Computed values

Pm-3m MgAu(110) on P-3m1 SnS2(0001)
functional: r2SCAN+rVV10
remark: this method failed a lab check: work of separation
ideal work of separation (W_sep): 0.89 J/m^2

Sr5Ge3 deposited on InAlP2 (001)
functional: r2SCAN with HSE06 band edges
remark: this method failed its lab check
ΦBn: 1.03 eV
ΦBp: 1.20 eV

ScPd3 on 4H-SiC(000-1)
functional: r2SCAN with HSE06 band edges
remark: this method failed its lab check
ΦBn: 1.72 eV
ΦBp: 1.41 eV

LaOF (001) on top of Cu (100)
functional: r2SCAN+rVV10
remark: this method missed its lab check
optical dielectric constant of the film along the surface normal: 3.15

Nb (110) deposited on GaN (10−10) (wurtzite type)
functional: r2SCAN+rVV10
interfacial distance: 2.08 Å

Co2MnGa (100) on top of perovskite CaSnO3 (010)
functional: r2SCAN+rVV10
remark: this method failed a lab check: work of separation
ideal work of separation (W_sep): 2.47 J/m^2

F-43m GaSb(110) on F-43m ZnTe(110)
functional: r2SCAN+rVV10
Ev(GaSb) - Ev(ZnTe): 0.66 eV
lab value: the interface of GaSb with ZnTe: valence band offset = 0.34 eV (GaSb's edge is the higher, (110) face, crystalline ZnTe on GaSb(110), photoemission)

R-3m KLaO2(0001) on R3m Sb2TeSe2(0001)
functional: r2SCAN+rVV10
ideal work of separation (W_sep): 0.31 J/m^2
shortest nearest-neighbour distance across the interface: 3.54 Å
interface dipole (ID): -2.24 eV